At the HSE06-D3(BJ)//r2SCAN+rVV10 level, the reaction O-H* + SiMe(NMe2)3 → O-SiMe(NMe2)2* + HNMe2 (first ligand exchange) on a-SiO2 (4.1 OH/nm²) (simulation cell of area 1.45 nm²) (remark: one patch of a glass that a learned potential made) shows a lowest unoccupied eigenvalue of the final-state slab (E_vac = 0, any gas-phase product removed) of -1.26 eV.